[DD-r2SCAN + one-dimensional multiphonon theory with HSE06 coupling] wurtzite ZnO (P63mc), Ir on Zn's site, net spin 1 μB at charge +2 and 2 μB at charge +1 (remark: from an extrapolated curve; depends on where the coupling is taken; such values missed their lab check badly, and real capture can be far faster): direct non-radiative multiphonon capture cross-section for holes at room temperature, defect initially in charge state +1 = 5.5e-19 cm²
[r2SCAN + one-dimensional multiphonon theory with HSE06 coupling] monoclinic gallium sesquioxide, P dopant on an O site, on the O site with 3 Ga neighbours at a mean 1.91 Å, net spin 1 μB at charge +2 and 0 μB at charge +1, in a metastable form at charge +1 (remark: one charge is never the lowest (negative U); the host also self-traps holes; the repulsion is overstated; such values missed their lab check badly, and real capture can be far faster): direct non-radiative multiphonon capture cross-section for holes at room temperature, defect initially in charge state +1 = 1.7e-20 cm²
[r2SCAN + one-dimensional multiphonon theory with HSE06 coupling] hafnium zirconate (#7), vacancy-La pair (V_O–La_Zr), on the O site with 1 Hf + 2 Zr neighbours at a mean 2.11 Å, net spin 1 μB at charge -2 and 0 μB at charge -3 (remark: one charge is never the lowest (negative U); such values missed their lab check badly, and real capture can be far faster): direct NMP electron capture cross section, 300 K, charge state -2 = 6.7e-21 cm²
[HISS + one-dimensional multiphonon theory with HSE06 coupling] monoclinic HfO2 (P21/c), Ti on Hf's site next to interstitial N, net spin 1 μB at charge +2 and 0 μB at charge +1 (remark: a lower electronic state was found; the host also self-traps holes; such values missed their lab check badly, and real capture can be far faster): direct non-radiative multiphonon capture cross-section for holes at room temperature, defect initially in charge state +1 = 6.2e-18 cm²